DFT results

MgS [P63mc] | r2SCAN | structural energy difference relative to the P42/mnm form -22.54 meV/atom
Zr2N [P-3m1] | RPA@r2SCAN (remark: doubtful: it includes the strain energy of another functional's geometry) | structural energy difference relative to the P42/mnm form 33.13 meV/atom